FeCoB2 (P2_1/m) ([100]–[010] shear strain: +2.4%) was studied in MACE-MPA-0 (machine-learned potential), where its total energy per atom referenced to zero strain equals 3.068 meV/atom and its τ equals 5.276 GPa.
Ba2TiSnO6 (Fm-3m) ((110)-plane biaxial strain: +0.75%) was studied in rigid-ion Morse (force field), where its total energy per atom referenced to zero strain equals 1.509 meV/atom and its mean in-plane stress σ∥ (positive = tensile) equals 2.378 GPa.
YScN2 (P4/mmm) (uniaxial strain ε = -0.8% along [110]) was studied in GGA-PBE, where its total energy per atom referenced to zero strain equals 0.896 meV/atom and its applied uniaxial stress (σ > 0 for tension) equals -2.531 GPa.
alpha-quartz SiO2 (P3_221) ((0001)-plane biaxial strain: -1%) was studied in GGA-PBEsol, where its total energy per atom referenced to zero strain equals 0.995 meV/atom and its mean in-plane stress σ∥ (positive = tensile) equals -0.833 GPa.
Mn2Ta2O7 (Fd-3m) ((001)-plane biaxial strain: -0.8%) was studied in SevenNet-l3i5 (machine-learned potential) (remark: not the ground state), where its total energy per atom referenced to zero strain equals 1.538 meV/atom and its mean in-plane stress σ∥ (positive = tensile) equals -2.457 GPa.
Within LDA, PbSnSTe (C2/m) (uniaxial strain ε = +0.5% along [010]) is found to have a total energy per atom referenced to zero strain of 0.133 meV/atom and an applied uniaxial stress (σ > 0 for tension) of 0.312 GPa.
Within GGA-PBE, CuInSe2 (Pmn2_1) ((010)-plane biaxial strain: -1%) is found to have a total energy per atom referenced to zero strain of 1.540 meV/atom and a mean in-plane stress σ∥ (positive = tensile) of -0.918 GPa.
Within PET-OMat-S (machine-learned potential), Cs2AgSbBr6 double perovskite (-3% biaxial strain in (001), no Poisson relaxation) is found to have a total energy per atom referenced to zero strain of 11.19 meV/atom and a mean in-plane stress σ∥ (positive = tensile) of -1.798 GPa.
Within vdW-DF2, Ni3Pb2S2 (R-3m) (+2% biaxial strain in the (0001) plane, other dimensions held) is found to have a total energy per atom referenced to zero strain of 5.468 meV/atom and a mean in-plane stress σ∥ (positive = tensile) of 2.159 GPa.
Within GGA-PBE, Mg5ZnO6 (C2/m) (-1% biaxial strain in the (001) plane) is found to have a total energy per atom referenced to zero strain of 2.144 meV/atom and a mean in-plane stress σ∥ (positive = tensile) of -3.351 GPa.
SrCuSb (P6_3/mmc) (uniaxial strain ε = +2% along [0001]) was studied in PET-MAD-S 1.6 (machine-learned potential), where its total energy per atom referenced to zero strain equals 2.024 meV/atom and its applied uniaxial stress (σ > 0 for tension) equals 1.417 GPa.
Within r²SCAN, InAs ([001]–[110] shear strain: +6.75%) is found to have a total energy per atom referenced to zero strain of 15.45 meV/atom and a τ of 2.590 GPa.
Within rigid-ion Morse (force field), MgZn5O6 (P31m) ((10-10)-plane biaxial strain: -1%) is found to have a total energy per atom referenced to zero strain of 1.020 meV/atom and a mean in-plane stress σ∥ (positive = tensile) of -1.349 GPa.
Within GGA-PBE, AlSc2N3 (Immm) (uniaxial strain ε = -0.5% along [001]) is found to have a total energy per atom referenced to zero strain of 0.363 meV/atom and an applied uniaxial stress (σ > 0 for tension) of -2.026 GPa.
ZnHfF6 (Fm-3m) ((110)-plane biaxial strain: -1.2%) was studied in PET-OMat-S (machine-learned potential), where its total energy per atom referenced to zero strain equals 1.884 meV/atom and its mean in-plane stress σ∥ (positive = tensile) equals -1.523 GPa.
Within PET-MAD-S 1.6+D3(BJ) (machine-learned potential), ZrTi3O8 (P-4m2) (-2.4% biaxial strain in the (001) plane) is found to have a total energy per atom referenced to zero strain of 12.14 meV/atom and a mean in-plane stress σ∥ (positive = tensile) of -6.706 GPa.
Hf2Ti2CN3 (Cm) (+1.6% biaxial strain in (001), no Poisson relaxation) was studied in PET-MAD-S 1.6 (machine-learned potential), where its total energy per atom referenced to zero strain equals 9.815 meV/atom and its mean in-plane stress σ∥ (positive = tensile) equals 8.633 GPa.
In4PAs2Sb (R3m) ((0001)-plane biaxial strain: +3%) was studied in GFN1-xTB (tight binding), where its total energy per atom referenced to zero strain equals 12.73 meV/atom and its mean in-plane stress σ∥ (positive = tensile) equals 2.306 GPa.
BaTl2 (P6_3/mmc) ((0001)-plane biaxial strain: +0.5%) was studied in LDA, where its total energy per atom referenced to zero strain equals 0.449 meV/atom and its mean in-plane stress σ∥ (positive = tensile) equals 0.441 GPa.
Within TPSS, Zn4S2SeTe (Pmm2) (-3% biaxial strain in the (010) plane, other dimensions held) is found to have a total energy per atom referenced to zero strain of 29.90 meV/atom and a mean in-plane stress σ∥ (positive = tensile) of -4.966 GPa.
TiO2 (Pnma) (+1% biaxial strain in the (010) plane) was studied in GGA-PBE, where its total energy per atom referenced to zero strain equals 1.873 meV/atom and its mean in-plane stress σ∥ (positive = tensile) equals 1.945 GPa.
HfZrCoP (P2_1/m) (uniaxial strain ε = -0.75% along [100]) was studied in PET-OMat-S (machine-learned potential), where its total energy per atom referenced to zero strain equals 0.545 meV/atom and its applied uniaxial stress (σ > 0 for tension) equals -1.396 GPa.
Within PET-MAD-S 1.6+D3(BJ) (machine-learned potential), NaLiTaNbO6 (R3) (+3.6% biaxial strain in the (0001) plane, other dimensions held) is found to have a total energy per atom referenced to zero strain of 22.25 meV/atom and a mean in-plane stress σ∥ (positive = tensile) of 7.824 GPa.
Within GGA-PBE, In5GaSb6 (C2/m) (+1.2% shear strain between [010] and [001]) is found to have a total energy per atom referenced to zero strain of 0.138 meV/atom and a τ of 0.111 GPa.
MgZnO2 (R-3m) (-2% biaxial strain in the (0001) plane) was studied in PET-OMat-S (machine-learned potential), where its total energy per atom referenced to zero strain equals 8.653 meV/atom and its mean in-plane stress σ∥ (positive = tensile) equals -7.197 GPa.
Within PET-OMAD-S (machine-learned potential), wurtzite CdSe (P6_3mc) ((0001)-plane biaxial strain: -1.2%) is found to have a total energy per atom referenced to zero strain of 2.046 meV/atom and a mean in-plane stress σ∥ (positive = tensile) of -0.976 GPa.
Within PET-OMat-S (machine-learned potential), TlGaBi2 (P4/mmm) (+1.6% strain along [100], no Poisson relaxation) is found to have a total energy per atom referenced to zero strain of 1.433 meV/atom and an applied uniaxial stress (σ > 0 for tension) of 0.971 GPa.
Sr5Bi3 (P63/mcm) (-0.75% uniaxial strain along [11-20]) was studied in PET-OMat-S (machine-learned potential), where its total energy per atom referenced to zero strain equals 0.405 meV/atom and its applied uniaxial stress (σ > 0 for tension) equals -0.436 GPa.
Cd2TiSnO6 (R3) ((0001)-plane biaxial strain: -0.8%) was studied in PET-MAD-S 1.6 (machine-learned potential), where its total energy per atom referenced to zero strain equals 1.707 meV/atom and its mean in-plane stress σ∥ (positive = tensile) equals -2.718 GPa.
Within GFN1-xTB (tight binding), monoclinic Ga2O3 (uniaxial strain ε = +1.5% along [100]) is found to have a total energy per atom referenced to zero strain of 0.820 meV/atom and an applied uniaxial stress (σ > 0 for tension) of 1.439 GPa.
Within rigid-ion Morse (force field), ZrGe3O8 (C222) (+1% biaxial strain in (001), no Poisson relaxation) is found to have a total energy per atom referenced to zero strain of 3.350 meV/atom and a mean in-plane stress σ∥ (positive = tensile) of 4.664 GPa.
TiReGe (P-62m) (-1% uniaxial strain along [11-20]) was studied in r²SCAN, where its total energy per atom referenced to zero strain equals 1.386 meV/atom and its applied uniaxial stress (σ > 0 for tension) equals -2.917 GPa.